Simulation summary

Calculations on technetium replacing hafnium in monoclinic HfO2 in P21/c (total magnetic moment 3 μB for q = 0 and 2 μB for q = -1) with HSE (remark: such values missed their lab check) yield a spectral width of the emission at T = 0 K (e⁻ capture, initial q = 0) of 0.53 eV.